cubic Sn3Ge5 [P-43m, No. 215] by DFT-PBE => D(E) averaged from about 0.4 eV below to about 0.4 eV above EF 0.049 states/eV per atom
ullmannite-type PdSbSe, phosphorus substituting for selenium, 1 in 8 by DFT-PBEsol => D(E) averaged from about 0.4 eV below to about 0.4 eV above EF 0.405 states/eV per atom
monoclinic PtNiSi2 [Pm, No. 6], neutral silicon monovacancy (next to 2 Ni, 4 Pt and 4 Si), 24-atom cell by DFT-r2SCAN => D(E) averaged from about 0.4 eV below to about 0.4 eV above EF 0.206 states/eV per atom
rhombohedral Hf3W3Sb2 [R32, No. 155], germanium substituting for antimony, 25% Ge by DFT-PBE => D(E) averaged from about 0.4 eV below to about 0.4 eV above EF 0.598 states/eV per atom
tetragonal Au (gold) [I4/mmm, No. 139], neutral carbon interstitial defect, under +1.6% of biaxial strain in the (001) plane, 27-atom cell by DFT-PBEsol => D(E) averaged from about 0.4 eV below to about 0.4 eV above EF 0.323 states/eV per atom
trigonal GeSi4C [P3m1, No. 156], aluminum substituting for germanium, 1 in 4 by DFT-PBEsol => D(E) averaged from about 0.4 eV below to about 0.4 eV above EF 0.162 states/eV per atom
monoclinic WO2 (tungsten dioxide) [P21/c, No. 14] by DFT-PBEsol => D(E) averaged from about 0.4 eV below to about 0.4 eV above EF 0.246 states/eV per atom
PtNiCu2Al4 [Pmm2] by PW91 => D(E) averaged from about 0.4 eV below to about 0.4 eV above EF 0.253 states/eV per atom
rhombohedral Pd4Al3Ge [R3, No. 146] by DFT-r2SCAN => D(E) averaged from about 0.4 eV below to about 0.4 eV above EF 0.194 states/eV per atom
monoclinic SiC (silicon carbide) [C2, No. 5], arsenic substituting for carbon (site 2 of 3), 1 in 15 by DFT-PBE => D(E) averaged from about 0.4 eV below to about 0.4 eV above EF 0.123 states/eV per atom
trigonal Nb2W2Se5Te3 [P3m1, No. 156], neutral tellurium antisite on the niobium site (next to 3 Se and 3 Te), 36-atom cell by TPSS => D(E) averaged from about 0.4 eV below to about 0.4 eV above EF 0.357 states/eV per atom
hcp Cd [P63/mmc] by PW91 => D(E) averaged from about 0.4 eV below to about 0.4 eV above EF 0.270 states/eV per atom
tetragonal PaIr3 [P4/mmm, No. 123], silver substituting for iridium (site 2 of 2), under +2.4% of biaxial strain in the (001) plane, 1 in 24 by DFT (LDA) => D(E) averaged from about 0.4 eV below to about 0.4 eV above EF 0.565 states/eV per atom
Ag3Sb [Pmm2], Zn substituting for Ag (site 3 of 3), 16.7% Zn by PBE+D3(BJ) => D(E) averaged from about 0.4 eV below to about 0.4 eV above EF 0.328 states/eV per atom
FeB-type thorium monosilicide by DFT-r2SCAN => D(E) averaged from about 0.4 eV below to about 0.4 eV above EF 0.658 states/eV per atom
HfNbN2 [P3m1], Ta substituting for Hf, 1 in 9 by DFT-PBE => D(E) averaged from about 0.4 eV below to about 0.4 eV above EF 0.331 states/eV per atom
Ru2Cl3Br3 [Amm2] by rVV10 (remark: doubtful) => D(E) averaged from about 0.4 eV below to about 0.4 eV above EF 0.602 states/eV per atom
trigonal WMoN2 [P3m1, No. 156] by DFT-PBEsol => D(E) averaged from about 0.4 eV below to about 0.4 eV above EF 0.397 states/eV per atom
trigonal HfNbAlC [P-3m1, No. 164] by DFT-r2SCAN => D(E) averaged from about 0.4 eV below to about 0.4 eV above EF 0.320 states/eV per atom
HfSTe [P-3m1] by DFT (LDA) => D(E) averaged from about 0.4 eV below to about 0.4 eV above EF 0.278 states/eV per atom
hexagonal YNb6Sn6 [P6/mmm, No. 191] by DFT (LDA) => D(E) averaged from about 0.4 eV below to about 0.4 eV above EF 0.433 states/eV per atom
hexagonal Ta2Nb3N5 [P-6m2, No. 187] by DFT-r2SCAN => D(E) averaged from about 0.4 eV below to about 0.4 eV above EF 0.076 states/eV per atom
orthorhombic TiW2NbO8 [Pmmm, No. 47] by rSCAN => D(E) averaged from about 0.4 eV below to about 0.4 eV above EF 0.478 states/eV per atom
trigonal Hf2TeSe3 [P-3m1, No. 164] by DFT-PBEsol => D(E) averaged from about 0.4 eV below to about 0.4 eV above EF 0.172 states/eV per atom
BaCaMg8Y2 [P3m1] by DFT-r2SCAN => D(E) averaged from about 0.4 eV below to about 0.4 eV above EF 0.781 states/eV per atom
tetragonal Y2AuCuSb4 [P-4m2, No. 115] by PW91 => D(E) averaged from about 0.4 eV below to about 0.4 eV above EF 0.270 states/eV per atom
cubic Ru (ruthenium metal) [Fm-3m, No. 225], neutral carbon interstitial defect, 27-atom cell by DFT-PBE => D(E) averaged from about 0.4 eV below to about 0.4 eV above EF 0.929 states/eV per atom
Zr4CN3 [C2/m], S substituting for N (site 2 of 2), 16.7% S by r²SCAN+D3(BJ) (remark: doubtful: the average over energy may be far from the value at the Fermi level itself, and can even change the other way) => D(E) averaged from about 0.4 eV below to about 0.4 eV above EF 0.273 states/eV per atom
orthorhombic Pt2GeSi [Pmma, No. 51], tin substituting for germanium, 1 in 8 by DFT-r2SCAN (remark: doubtful) => D(E) averaged from about 0.4 eV below to about 0.4 eV above EF 0.196 states/eV per atom
rhombohedral CSi3 [R-3m, No. 166] by vdW-DF-cx (remark: doubtful) => D(E) averaged from about 0.4 eV below to about 0.4 eV above EF 0.172 states/eV per atom
Hf2NP [R-3m] by DFT (LDA) => D(E) averaged from about 0.4 eV below to about 0.4 eV above EF 0.267 states/eV per atom
triclinic MoAl5 [P-1, No. 2] by r²SCAN+D3(BJ)-ATM => D(E) averaged from about 0.4 eV below to about 0.4 eV above EF 0.231 states/eV per atom